Mg4Sn3 (No. 71) by HSE (remark: doubtful: it includes the strain energy of another functional's geometry) -> formation energy per atom -0.1 eV per atom
ZrNbTe4 (No. 12) by rev-vdW-DF2 (remark: doubtful: it includes the strain energy of another functional's geometry) -> formation energy per atom -0.6 eV per atom
CaLa2P (No. 166) by r2SCAN+SOC -> formation energy per atom -0.8 eV per atom
Ti6NbMoCo4 (No. 139) by r²SCAN -> formation energy per atom -0.2 eV per atom
CdHg4Se5 (No. 82) by BEEF-vdW -> formation energy per atom -0.2 eV per atom
FeCuO (No. 129) by optB86b-vdW (remark: not the ground state; doubtful: it includes the strain energy of another functional's geometry) -> formation energy per atom -0.5 eV per atom
Ta2Pd4Au3 (No. 12) by GGA-PBEsol -> formation energy per atom -0.4 eV per atom
Zn3Si2GeP6 (C2) by r2SCAN-L (remark: doubtful: it includes the strain energy of another functional's geometry) -> formation energy per atom -0.3 eV per atom
Pb2TaRuO6 (No. 148) by r²SCAN -> formation energy per atom -1.8 eV per atom
BaPtGaSnGe (No. 39) by PET-OMAD-S (machine-learned potential) -> formation energy per atom -0.7 eV per atom
AgCuGa2Se4 (No. 38) by PBEsol+D3(BJ) -> formation energy per atom -0.3 eV per atom
TaNi4Al5 (No. 123) by HSE (remark: doubtful: it includes the strain energy of another functional's geometry) -> formation energy per atom -0.6 eV per atom
Ga5P3As2 (Cm) by r2SCAN+D3(BJ)-ATM (remark: doubtful: it includes the strain energy of another functional's geometry) -> formation energy per atom -0.5 eV per atom
Ti3Nb2Cr2 (No. 12) by HSE -> formation energy per atom 0.4 eV per atom
Ca2Zn11CuGe4 (No. 139) by HSE -> formation energy per atom -0.2 eV per atom
Co2Sn3 (P63/mmc) by SevenNet-l3i5 (machine-learned potential) -> formation energy per atom 0.0 eV per atom